Simulation summary

L11 NiCu (R-3m), +1.5% uniaxial strain along [0001]; PET-OMat-S (machine-learned potential); elastic strain energy 2.115 meV per atom; uniaxial tensile stress (negative in compression) 4.040 GPa
Si3Ge5 (Pm), +2% biaxial strain in the (010) plane; PET-MAD-S 1.6 (machine-learned potential); elastic strain energy 8.541 meV per atom; average in-plane stress (tensile positive) 3.072 GPa
NbMo$_5$ (Cmmm, no. 65), under biaxial strain of +1% in the (001) plane; PET-MAD-S 1.6 (machine-learned potential); elastic strain energy 3.106 meV per atom; average in-plane stress (tensile positive) 3.058 GPa
ordered Ga$_{1.5}$Al$_{0.5}$O$_3$ (Cm, no. 8), -3.6% [010] uniaxial strain; PET-OMAD-S (machine-learned potential); elastic strain energy 12.67 meV per atom; uniaxial tensile stress (negative in compression) -11.10 GPa
ferroelectric LiNbO3 (R3c), -1.5% uniaxial strain along [11-20], other dimensions held; PBE; elastic strain energy 1.443 meV per atom; uniaxial tensile stress (negative in compression) -2.903 GPa
TiO2 (P3221), -2.4% biaxial strain in the (11-20) plane; PET-OMAD-S (machine-learned potential); elastic strain energy 3.582 meV per atom; average in-plane stress (tensile positive) -0.828 GPa
hexagonal cadmium telluride, under biaxial strain of -2% in the (0001) plane; Stillinger-Weber (force field); elastic strain energy 5.102 meV per atom; average in-plane stress (tensile positive) -1.215 GPa
LuSc$_3$Ga$_2$Al$_2$O$_{12}$ (R3, no. 146), +2.4% [0001] uniaxial strain, lateral dimensions fixed; revTPSS (remark: doubtful: it includes the strain energy of another functional's geometry); elastic strain energy 9.854 meV per atom
ordered Mg$_{0.5}$Zn$_{0.5}$O (Pmc2$_1$, no. 26), strained +3% in shear between [001] and [100]; PBEsol; elastic strain energy 1.415 meV per atom; shear stress 1.275 GPa
Zn5S4Se (R3m), -2% uniaxial strain along [0001]; Stillinger-Weber (force field); elastic strain energy 2.354 meV per atom; uniaxial tensile stress (negative in compression) -1.903 GPa
wurtzite SiGe (P63mc), -3% uniaxial strain along [11-20]; PW91; elastic strain energy 9.552 meV per atom; uniaxial tensile stress (negative in compression) -4.698 GPa
CdAs2O6 (P-31m), +0.75% biaxial strain in the (0001) plane; PET-MAD-S 1.6+D3(BJ) (machine-learned potential); elastic strain energy 1.656 meV per atom; average in-plane stress (tensile positive) 3.192 GPa
Ag$_2$BiPO$_6$ (R3, no. 146), +1.2% [0001] uniaxial strain; LDA; elastic strain energy 0.039 meV per atom; uniaxial tensile stress (negative in compression) 0.337 GPa
CoCu$_3$ (Cmmm, no. 65), +3% (001) biaxial strain, out-of-plane dimension fixed; PET-OMat-S (machine-learned potential); elastic strain energy 20.90 meV per atom; average in-plane stress (tensile positive) 8.936 GPa
AgTlTe (Pnma), +0.8% biaxial strain in the (001) plane; PET-OMAD-S (machine-learned potential); elastic strain energy 0.310 meV per atom; average in-plane stress (tensile positive) 0.225 GPa
La$_2$ScAlO$_6$ (R$\bar{3}$, no. 148), under biaxial strain of +1.6% in the (0001) plane; SevenNet-0 (machine-learned potential); elastic strain energy 6.499 meV per atom; average in-plane stress (tensile positive) 5.206 GPa